DFT results

compound; symmetry; case; method; change in volume [%]
C3 Ge2 Si4 Ta1; P3m1; under an applied pressure of 2 GPa; rVV10; -2.044
CoCuAl2; P4/mmm; at 4 GPa; DFT (PBE); -2.650
Ag1 Au1 Bi1 Pd1; R-3m; under an applied pressure of 10 GPa; DFT (PBE); -7.824
GaSb (gallium(III) antimonide); P4/mmm; under an applied pressure of 6 GPa; DFT (PBEsol); -8.638
N2 Ta1 Zr1; P3m1; under an applied pressure of 3 GPa; DFT (PBE); -1.544
GeSnS2; P4mm; at 4 GPa; rev-vdW-DF2; -10.54
LiAgB2Si2; P-3m1; at 3 GPa; DFT (PBE); -3.769
ordered Hf0.4Zr0.6O2; R-3m; under an applied pressure of 4 GPa; DFT (PBE); -1.584
Ba1 S6 Sn1 Ti2; P4/mmm; under an applied pressure of 2 GPa; DFT (PBE); -2.498
S3 Se5 Sn2 W2; P3m1; under an applied pressure of 6 GPa; PBE+D3(BJ); -9.053
NaLaTi2O6; I-42m; at 2 GPa; DFT (PBEsol); -1.065
Ir1 S6 Sr2 Ti1; I4/m; under an applied pressure of 6 GPa; DFT (PBE); -6.482
Mg1 O2 Sn1; P4mm; under an applied pressure of 4 GPa; r2SCAN+D3(BJ); -11.77
N3 Nb2 Ta1; P-3m1; under an applied pressure of 7.5 GPa; DFT (r2SCAN); -2.156
BaLa3Sb3S; P-6m2; at 6 GPa; DFT (PBE); -11.37
ThCr2Si2-type KNi2Se2; -; under an applied pressure of 4.5 GPa; DFT (PBE); -8.899
N3 Nb2 V1; P-3m1; under an applied pressure of 6 GPa; DFT (PBEsol); -1.728
ZrSiO4; R-3m; at 2 GPa; DFT (PBE); -2.104
Ba1 Pb2 S6 Sr1; I-42m; under an applied pressure of 2 GPa; DFT (PBEsol); -4.157
Hf1 S1 Se3 Sn1; P3m1; under an applied pressure of 3 GPa; PBE+D3(BJ); -6.846
Ce1 Ni1 Sn1; P6_3/mmc; under an applied pressure of 0.5 GPa; DFT (r2SCAN); -0.608
O2 Sc2 Se1; I4/mmm; under an applied pressure of 6 GPa; DFT (PBEsol); -5.028
Cs2Pb2Cl3Br3; P-4m2; at 4 GPa; DFT (PBEsol); -12.33
I1 Nb1 P1; P-6m2; under an applied pressure of 1.5 GPa; rev-vdW-DF2; -12.12